DFT results

Task: estimate the r2SCAN meta-GGA result for As4 Ca2 Hf1 Y1 (#10).
Answer: cell volume per atom 24.2 Å3/atom

Task: estimate the HSE06 hybrid DFT result for Br4 Tl1 U1 (#15).
Answer: magnitude of the largest U magnetic moment within atomic spheres 2.77 μB

Q: What does r2SCAN+rVV10 give for Hg2TaBr5 (I4mm)?
A: The closest Ta–Br contact distance is 2.39 angstrom and the Hg–Hg nearest-neighbor distance is 3.12 angstrom.

Q: What does r2SCAN meta-GGA give for double perovskite Sr2YTaO6?
A: The C44 is 82.4 GPa, the C55 is 74.3 GPa, the C66 is 89.3 GPa, the C15 is -1.5 GPa, the C25 is 6.3 GPa and the C35 is -7.4 GPa.